We ran PBEsol ΔSCF on r2SCAN+rVV10 geometries on a Cl atom (in AlCl2; bonded to Al; Cl-Al 2.12 Å) of reacted AlCl3 (split into AlCl2 (on O) and Cl (on Mo)) on Mo(110) with one threefold-site O atom per two top-layer Mo atoms (2×1 periodicity) (adsorption density 0.89 nm⁻²) (remark: its lab check passed, but had no case like this; other products may be lower) and found that its Cl 2p3/2 core-electron binding energy (CEBE) from EF on a scale anchored to one measured line is 198.96 eV.
We ran one-shot HSE06 on r2SCAN+rVV10 orbitals and geometries on an m-ZrO₂ (111) slab in vacuum (P21/c, 5 cation layers) (-1.5% in-plane biaxial strain, unpassivated) (remark: not checked against measurements) and found that its surface energy σ (mean of both faces, relative to the equally strained crystal) is 1.18 J/m2, its excess energy over the strain-free bulk monoclinic polymorph (P21/c) is 370.5 meV per cation and its energy of the equally strained parent crystal relative to the unstrained bulk monoclinic (P21/c) phase is 18.2 meV per cation.
We ran DD-RSH-CAM on a tungsten dopant on a cerium site (W_Ce) in ceria (CeO₂) (Fm3̄m) and found that its r_min(W–O), charge state q = +2 is 1.79 Å, its off-centre displacement of the W atom at charge +2 is 0.03 Å, its r_min(W–O), charge state q = +1 is 1.79 Å and its off-centre displacement of the W atom at charge +1 is 0.05 Å.
We ran HSE on F on O's site next to a vacancy of Ga in beta-Ga2O3 (C2/m) (charge 0, spin 1, on the Ga site with 4 O at a mean 1.84 Å and the O site with 3 Ga at a mean 1.91 Å, about C1 symmetry, nucleus: O with 2 Ga at 1.98 Å, with the most spin) and found that its ¹⁷O principal hyperfine coupling constant (smallest in magnitude) is 44.6 MHz, its ¹⁷O principal hyperfine coupling constant (middle by magnitude) is 45.8 MHz, its principal component of A(¹⁷O) with the largest absolute value is -158 MHz and its core-polarization contribution to the ¹⁷O isotropic hyperfine coupling constant is 58.2 MHz.
We ran r²SCAN on hydrogen-occupied oxygen vacancy (one H) in a-In-Ga-Zn-O, metal atomic ratio In:Ga:Zn = 5:1:6 (charge state +1, H bonded to Ga (1.58 Å), closest O 2.69 Å away from H) (remark: a learned potential made the glass; this method's wavenumbers just missed their lab check) and found that its ω_max of H (harmonic) is 1761 1/cm and its QTAIM charge of H is -0.42 e.
When an O atom (bonded to 1 In, 1 Ga and 2 Zn at 1.91 to 2.13 Å) in a-InGaZnO (In:Ga:Zn = 2:1:1) (melt-quench model no. 5, without defects) is calculated with r2SCAN with semicore states (remark: such values missed their lab check; a learned potential made the glass; the sign means little, as η is near 1), the NQCC C_Q for ¹⁷O is 2.58 MHz.
We ran r²SCAN on an aluminum–nitrogen defect pair (Al_Hf–N_O) in HfZrO₄ (HZO) (Pc) (ordered phase of the alloy, minimum-energy defect configuration at each q) (remark: not checked against measurements) and found that its relaxation volume (charge state +3, electron reservoir at the VBM) is 2.7 Å³ and its relaxation volume in charge state +3 with the Fermi level at the conduction band minimum is 8.9 Å³.
We ran r2SCAN+rVV10 on the reaction [CHO2]* + HfCp(NMe2)3 → NMe2* + [CHO2]Hf(C5H5)(NMe2)2* (HfCp(NMe2)3 = (cyclopentadienyl)tris(dimethylamido)hafnium) at a full inhibitor layer of HCOOH (bound by HCOOH → CHO2* + ½ H2; 7.6 per nm²), less one molecule per cell, on bare (0001) face of ruthenium (1.57 nm² surface unit cell) and found that its transition-state Bader charge of the reacting Ru atom is 0.07 e, its transition-state Bader charge of the reacting O atom is -1.28 e, its transition-state Bader charge of the reacting Hf atom is 2.49 e and its transition-state Bader charge of the reacting N atom is -1.13 e.
When an ordered alloy with B on 1 of 16 Si sites in Si (Fd-3m) (neutral Si15B cell of symmetry F-43m, in shear on (111) along [11-2], other stresses relaxed) is calculated with RPBE, the true shear stress at a shear strain of 21% is 7.55 GPa, the true shear stress at a shear strain of 24.5% is 7.80 GPa, the true shear stress at a shear strain of 28% is 7.89 GPa, the true shear stress at a shear strain of 31.5% is 7.98 GPa, the true shear stress at a shear strain of 35% is 7.83 GPa and the true shear stress at a shear strain of 38.5% is 7.58 GPa.
When one H2O molecule in amorphous silicon oxycarbide with 9% C and no H (modelled as Si42C10O64) (at one cell's lowest site, centred 2.11 Å from the nearest atom of the undisturbed glass, closest contact O to Si 1.85 Å, at rest) is calculated with r2SCAN+rVV10 (remark: the glass is a bond-switching model; for the intact gas, which may also react with the glass), the 7th largest harmonic wavenumber of the guest species with the host immobilized is 370 1/cm, the 8th largest harmonic wavenumber of the guest species with the host immobilized is 330 1/cm and the 9th largest harmonic wavenumber of the guest species with the host immobilized is 200 1/cm.
When the formation of the SbH₂⁺/Cl⁻ ion pair in electron collisions with free SbH₂Cl molecules is calculated with CCSD(T)//ωB97X-D3(BJ) (remark: not checked against measurements), the thermodynamic energy threshold E_thr at 0 K is 8.25 eV.
We ran ωB97X-D3(BJ) on gaseous IrCp(PF3)⁺ (doublet, cation of: (cyclopentadienyl)(trifluorophosphine)iridium) and found that its length of the shortest bond between central Ir and ligand C is 2.127 Å, its maximum Ir–C distance (central atom to ligand) is 2.254 Å, its interatomic distance d(Ir-P) is 2.211 Å and its Cp–Ir–P bond angle is 131 deg.